Crystal & Symmetry & System & Theory & Remark & Result \\
\hline
the gas-phase ion-pair formation e⁻ + CHF2CHF2 → CHF2CHF⁺ + F⁻ + e⁻ & - & parent molecule: 1,1,2,2-tetrafluoroethane & B2GP-PLYP-D3(BJ)//ωB97X-D3(BJ) & not checked against measurements & 0 K thermochemical limit for the reaction 10.91 eV \\
H-covered diamond(111) & - & reaction H* → H(g) (desorption of a radical) at a surface C atom, in-plane supercell area 0.88 nm² & r2SCAN+rVV10 & not checked against measurements & desorption energy (E$_{des}$) 4.40 eV \\
rutile-type SnO$_2$ & - & stress-free, space group P42/mnm, the ideal rutile cell's axes a ≤ b, single domain at 0 K and fixed strain & LDA & the same calculation in r2SCAN+rVV10 missed its lab check & static relative permittivity along the a axis 12.9; b-axis static dielectric constant 12.9; ε$_c$(0) 10.0 \\
chlorine–osmium neutral-atom pair in isolation & - & lowest-energy state found, with respect to the isolated atoms & scalar-relativistic CCSD(T) & not checked against measurements; lacks spin-orbit coupling, which matters here & pair interaction energy at an interatomic distance of 1 Å 130.6 eV; pair interaction energy at an interatomic distance of 1.1 Å 81.19 eV; pair interaction energy at an interatomic distance of 1.2 Å 50.07 eV; pair interaction energy at an interatomic distance of 1.3 Å 30.54 eV; pair interaction energy at an interatomic distance of 1.4 Å 18.09 eV; pair interaction energy at an interatomic distance of 1.5 Å 10.04 eV \\
amorphous In-Zn-O with In:Zn = 2:1 & - & O atom (neighbours Zn at 1.93 Å (which has 4 O), In at 2.10 Å (5 O), In at 2.11 Å (4 O); 2.45 Å from the defect) at interstitial H (charge -1; as H on metal; nearest metals Zn at 1.7 Å, In at 2.0 Å, Zn at 2.7 Å, In at 2.8 Å and In at 3.2 Å) & HSE06 on r2SCAN geometries & such values missed their lab check; a learned potential made the glass; usually not the lowest form at this charge & nuclear quadrupole coupling constant C_Q of ¹⁷O 5.41 MHz; asymmetry parameter of the nuclear quadrupole interaction 0.51 \\
an isolated pair of neutral Na and I atoms & - & lowest electronic state found, classical scattering by the repulsive part of the potential, by centre-of-mass energy & scalar-relativistic MP2 & not checked against measurements & momentum-transport cross section for collisions at 100 eV 3.72 Å²; momentum-transport cross section for collisions at 300 eV 2.23 Å²; momentum-transport cross section for collisions at 1000 eV 1.11 Å² \\
amorphous hydrogenated silicon nitride (SiN:H) with 20 atomic percent hydrogen (simulation cell Si$_{44}$N$_{62}$H$_{26}$) & - & reaction Si-N + H2S → Si-SH + H-N of one molecule with one Si-N bond, cleavage of one typical 1.77 Å bond between the attacked Si (bonded to 1 H, 3 N) and N (bonded to 3 Si, at 106° and 126° to the cleaved bond) & rev-vdW-DF2 on r2SCAN+rVV10 geometries & not checked against measurements; the glass is a bond-switching model & energy of the unreacted molecule adjacent to the bond vs. the isolated molecule and guest-free glass 1.27 eV \\
F–Si(100)(2×1) with one Si–F bond per dimer atom & - & Cl atom (bonded to Si of the surface) of reacted SiHCl3 (split into Cl2FHSi (with F from the slab, with no bond to the surface) and Cl (on Si)), θ = 0.85 nm⁻² & r2SCAN ΔSCF on r2SCAN+rVV10 geometries & its lab check passed, but had no case like this; other products may be lower & Cl 2p3/2 core-level binding energy (CLBE, from the surface's pre-adsorption vacuum level, aligned to one measured peak) 205.09 eV \\
ZrSiO$_4$ & I4$_1$/amd & V$_\text{Zr}$, charge -3, spin 1/2, about Cs symmetry, nucleus: Zr with 8 O at 2.13 to 2.28 Å, 4.59 Å from the atom with the most spin & r2SCAN on HSE06 geometries & this charge is never the stable one; the state is in doubt; the isotropic part is numerically unsure by about 3 MHz; the isotropic part lacks core polarization; in a test radical the isotropic part was over 25% off the all-electron value & isotropic hyperfine parameter a for zirconium-91 0.82 MHz \\
Ru(H$_2$O)$_6$²⁺ (aq) & - & octahedral, S = 0 & B3LYP-D4/C-PCM with no outer waters & - & r(Ru–O$_{water}$) 2.136 Å \\
a free-standing (001) film of 6 cation layers cut from non-polar orthorhombic (Pbcn) HfO2 & - & indexed on a 4.9 × 5.7 × 5.2 Å cell, with 1 H2O taken up on each face per 28 Å² cell & HSE06 on r2SCAN+rVV10 geometries & not checked against measurements & energy measured from the monoclinic (P21/c) bulk and a reservoir of free H$_2$O at 0 K 270.0 meV per cation; total energy of the corresponding bulk phase relative to the bulk m-phase (P21/c) 65.5 meV per cation \\
elementary step cyclo[CH$_2$CH$_2$CH$_2$CH$_2$CHCH]* → cyclo[CH$_2$CH$_2$CH$_2$CHCHCH]* + H* on the Cu(111) surface & - & - & RPBE//rev-vdW-DF2 & the reactant is unbound in this method, so this means little & E$_{TS}$ − E$_{IS}$, with the adsorbed reactant as initial state 1.45 eV \\
clean NiSi(010) (Pnma setting, b the shortest axis) & - & surface Ni atom (bonded to 4 Si, and to Cl and Hf of the adsorbate; 0.3 Å above the adsorbate-free surface's top heavy atom) beside intact adsorbed HfCl4, θ = 0.89 nm⁻² & PBEsol ΔSCF on r2SCAN+rVV10 geometries & its lab check passed, but had no case like this; the thin slab distorts; the surface is metastable, as it has a lower form & Ni 2p3/2 BE shift from the substrate signal -0.70 eV \\
non-crystalline InGaZnO$_4$ formed by cooling at 270 kelvin per picosecond & - & O atom (bonded to 2 In, 1 Ga and 1 Zn; 3.70 Å from the defect) at interstitial H (charge +1; as a hydroxyl; nearest metals Ga at 2.3 Å, Ga at 2.7 Å, Zn at 2.7 Å, In at 2.8 Å and Zn at 3.0 Å) & HSE06 on r2SCAN geometries & such values missed their lab check; a learned potential made the glass & nuclear quadrupole coupling constant C_Q of ¹⁷O -1.58 MHz \\
vitreous SrTiO$_3$ & - & reaction Sr-O + H2O → Sr-OH + H-O of one molecule with one Sr-O bond, at one 2.41 Å bond picked for a low product, with the attacked Sr bonded to 7 O, and the leaving O to 1 Ti and 3 Sr at angles of 98°, 112° and 116° to the bond & r2SCAN on r2SCAN+rVV10 geometries & not checked against measurements; a learned potential made the glass; other bonds change too; the search is unsure in glasses with a metal & energy of the unreacted molecule adjacent to the bond vs. the isolated molecule and guest-free glass -0.98 eV \\
the (31-43) twin boundary in hcp Hf & - & - & PBEsol & the same calculation in r2SCAN missed its lab check; may depend on the cell's size; the boundary is a wide layer & grain boundary energy 0.856 J m⁻² \\
reaction CH$_2$FCH$_2$(g) → C$_2$H$_4$(g) + F(g) & - & parent molecule: 2-fluoroethyl radical & r2SCAN-D4//ωB97X-D3(BJ) & not checked against measurements & BDE at 0 K 2.26 eV \\
AuAl$_2$ & Fm-3m & interstitial H (H$_\text{i}$) diffusion & PBEsol on rescaled r2SCAN geometries & not checked against measurements & migration barrier for 3D diffusion without ZPE correction 0.10 eV; 3D diffusion barrier with r2SCAN zero-point correction 0.05 eV \\
La–Sc co-doped polar o-phase HfO$_2$ (Pca2_1) with La on 3.12% and Sc on 3.12% of cation sites, compensated by vacancies on 1.56% of O sites & - & no applied stress, Hf$_{30}$LaScO$_{63}$ quasirandom supercell (one configuration), homogeneous reversal via polar-spacer layer interchange & r2SCAN+rVV10 & this method missed its lab check; another path to the same state is lower; real films switch at far lower fields & intrinsic coercive field from max. dE/dP along the path, forward switching 17.5 MV/cm; intrinsic switching field from the maximum slope of the energy path, backward 15.4 MV/cm \\
aqueous cleavage of the Si-F bond of Si(OSiH3)3-F (a cluster model of fluorinated SiO2) by H3PO4 & - & with 3 extra explicit water molecules and 1 M etchant, via an associative route & LC-ωPBE-D3(BJ)/SMD//B3LYP-D4 & this method missed its lab check & Gibbs free energy barrier at 25 °C (largest rise from the reactants or any preceding minimum) 70.8 kJ/mol; log10 of the reaction rate per bond in 1/s from the Eyring equation at 25 °C with 1 M etchant 0.4 \\
encounter complex in the gas-phase protolytic reaction of Al(CH$_3$)$_2$Cl with HCl yielding Al(CH$_3$)Cl$_2$ and CH$_4$ & - & singlet state & ωB97X-D3(BJ) & - & length of the Al–C bond that is cleaved in the reaction 1.94 Å; Mayer bond order (MBO) of the Al–C bond cleaved during the reaction 1.09; length of the H–Cl bond that is cleaved in the reaction 1.29 Å; Mayer bond order (MBO) of the H–Cl bond cleaved during the reaction 0.93; Al–Cl separation for the bond created by the reaction 2.65 Å; Mayer bond order of the new Al–Cl bond made by the reaction 0.30 \\
MoO(acac) adsorbed on Mo(110) & - & acac: acetylacetonate & rev-vdW-DF2 & - & longest intra-adsorbate Mo-O bond length 2.07 Å \\
amorphous In-Ga-O with In:Ga = 3:1 & - & O atom (bonded to 4 In; 3.67 Å from the defect) at an O vacancy (charge +2; the missing O was bonded to 3 In and 1 Ga; nearest metals In at 2.2 Å, Ga at 2.3 Å, In at 2.3 Å, In at 2.8 Å and Ga at 3.1 Å) & r2SCAN & not checked against measurements; a learned potential made the glass; without the cell's charged background, about 0.2 eV higher per unit of positive charge; with the core hole its sign may differ & initial-state O 1s core-level binding energy shift relative to the O average in the defect-free film -0.19 eV; O 1s binding energy shift without final-state effects, relative to the same atom in the absence of the defect 0.04 eV \\
zincblende Si$_{0.5}$Ge$_{0.5}$ & - & Cu$_\text{Si}$, an ordered alloy, charge 0, spin 1/2, about Cs symmetry, nucleus: Cu with 4 Ge at 2.33 to 2.39 Å, part of the defect, 2.39 Å from the atom with the most spin & PBEsol on HSE06 geometries & transition-metal guests' couplings missed their lab check; not the lowest state that a search found; not HSE06's ground state; probably depends on the cell's size; a mean over unlike nuclei or directions; sensitive to the k-mesh; much of the isotropic part may be the PAW potential's error; rough, as it's sensitive to the k-mesh; the orbital term is left out, and may be large & ⁶³Cu isotropic hyperfine constant -12.1 MHz \\